We ran r2SCAN meta-GGA on the Mo-Pd-Cu compound MoPd₁₄Cu in P4/mmm, tetragonal and found that its Vzz(Cu) is 1.25 ×10²¹ V/m², its η of the EFG at Cu is 0.00, its Cu NQCC (absolute value) is 6.64 MHz and its max. NQR freq. (Cu) is 3.32 MHz.

When SrY2Pd3 in P4/mmm is calculated with r2SCAN meta-GGA, the L* is 78, the a* coordinate in CIELAB color space is 1, the CIELAB b* is 16 and the CIELAB chroma is 16.

When the silver lead plutonium chloride AgPbPuCl₆ in P4₂nm, tetragonal is calculated with r²SCAN+U, the plutonium site moment is 4.73 μB.

We ran HSE06 hybrid DFT on Ba2EuSbO6 in Fm-3m and found that its calculated minimum direct band gap is 3.69 eV.

When ZrW14Mo in Cmmm is calculated with r2SCAN meta-GGA, the partial DOS of Zr 4d states at EF per eV and Zr atom is 0.24, the partial DOS of W 5d states at EF per eV and W atom is 0.31 and the partial DOS of Mo 4d states at EF per eV and Mo atom is 0.32.

When AuAsO₄ in I4̄, tetragonal is calculated with r2SCAN meta-GGA, the in-plane electron effective mass m*ab is 3.0 m0 and the effective electron mass in the c direction is 6.0 m0.

When the Hf-Ti-Ru-Rh compound HfTiRuRh in P4mm, tetragonal is calculated with r2SCAN meta-GGA, the ρλ figure of merit along the worst transport axis is 13.9 ×10⁻¹⁶ Ω m².

When the cesium cobalt uranium selenide CsCoUSe₃ in P2₁/m, monoclinic is calculated with r²SCAN+rVV10, the atomic volume is 30.5 Å^3/atom.